First-principles data

According to rMS-RPBEl, substitutional P on the C site (P_{C}) (site 5 of 5) in Si6C5Ge (space group Pm) (5% P substitution) has a D(E) averaged from about 0.4 eV below to about 0.4 eV above EF of 0.104 states/eV per atom.
At the SOGGA11 level, substitutional Zn on the Sb site (Zn_{Sb}) (site 1 of 2) in GeSb2Te4 (space group R3m) (1/8 substitution) (remark: doubtful: it includes the strain energy of another functional's geometry) shows an energy of substitution of -0.48 eV.
At the LDA level, the (0 0 1) Hf2Ir surface (space group I4/mmm) (thickness t = 15.6 Å) (remark: doubtful: it includes the strain energy of another functional's geometry) shows a surface energy σ of 2.28 J m-2.
According to r²SCAN+D3(BJ)-ATM, substitutional Bi on the Mg site (Bi_{Mg}) (site 2 of 2) in Mg3HgS4 (space group Pmn2_1) (1/12 substitution) (remark: doubtful: it includes the strain energy of another functional's geometry) has an energy of substitution of 4.25 eV.
According to EAM (force field), the (1 0 0) Ta4Pt surface (space group I4/m) (thickness t = 10.6 Å) has a surface energy σ of 2.15 J m-2.
At the PBEsol level, Al3GaBi4S8 (space group P-1) (remark: doubtful) shows a D(E) averaged from about 0.4 eV below to about 0.4 eV above EF of 0.116 states/eV per atom.
At the HSE12 level, the (110) surface of Y5IrZn4 (space group P4/mmm) (4.9 Å film) shows a vacuum work function of 3.25 eV.
At the HSE12s level, the (1 0 0) SrCu2As2 surface (space group P4/nmm) (thickness t = 6.4 Å) shows a vacuum work function of 4.29 eV.
At the PET-OMat-S (machine-learned potential) level, Zr3InB (space group Pm-3m) shows a Voigt–Reuss–Hill shear modulus of 71.91 GPa, an E_VRH of 177.4 GPa, a single-crystal elastic constant C11 of 222.1 GPa, a single-crystal elastic constant C12 of 55.60 GPa, a single-crystal elastic constant C44 of 65.20 GPa and a Poisson's ratio (Voigt–Reuss–Hill average) of 0.234.
According to LDA, the (1 1 0) TiMoSn surface (space group I4/mmm) (thickness t = 8.9 Å) has a vacuum work function of 4.75 eV.
According to PBEsol, Sr2NF (space group Fd-3m) has a CBM effective mass of 0.34 m0.
At the WC level, the (001) surface of Ta2W (space group I4/mmm) (19.5 Å film) shows a vacuum work function of 4.07 eV.
At the MVS level, substitutional Bi on the Te site (Bi_{Te}) in Zn4Se3Te (space group Pmm2) (1/4 substitution) shows a highest spin moment of any atom of 0.327 μB.
According to PET-OMat-S (machine-learned potential), a neutral Sb vacancy in Al5As4Sb (space group Cm) (50-atom cell, from the pure elements) has a formation energy E_f of 2.60 eV.
According to LDA, the (1 0 1) BaSr4Zn surface (space group P4/mmm) (thickness t = 11.6 Å) has a surface energy σ of 0.82 J m-2.
According to HSE06, substitutional Ca on the Sr site (Ca_{Sr}) in BaSrPtZn (space group R3m) (1/7 substitution) has an energy of substitution of 0.04 eV.
At the PBEsol level, L21 FeCo2Si shows a volume of 10.7 Å³ per atom.
At the r2SCAN level, the (11-20) Sc4SnC2Se surface (space group P-6m2) (thickness t = 3.4 Å) shows an average nearest-neighbour interatomic distance of 2.276 Å, a vertical distance between the film's topmost and bottommost nuclei of 2.619 Å and a separation of the closest pair of atoms of 2.069 Å.
According to PBEsol, the (1 0 0) In4PAs3 surface (space group Pmn2_1) (thickness t = 4.3 Å) has a theoretical Eg^dir of 1.634 eV.
At the PBEsol level, the (1 0 0) Pd6CuAl2 surface (space group Fmmm) (thickness t = 6.0 Å) shows a vacuum work function of 4.88 eV.
At the PBEsol level, NiSnBi (space group R-3m) (remark: without LO-TO splitting) shows a top zone-centre optical mode of 205 cm^-1.
At the PBEsol level, substitutional F on the O site (F_{O}) in tetragonal rutile VO2 (1/16 substitution) shows an energy of substitution of -0.87 eV.
According to r2SCAN, a neutral vacant Rh site (Va_{Rh}) in RuRh4 (space group C2/m) (30-atom simulation cell, Rh-rich chemical potentials) has a formation energy E_f of 1.98 eV.
At the r2SCAN level, the (100) surface of Ag2GeO3 (space group Cmc21) (4.8 Å film) shows an average nearest-neighbour interatomic distance of 1.872 Å, a vertical distance between the film's topmost and bottommost nuclei of 2.969 Å and a separation of the closest pair of atoms of 1.754 Å.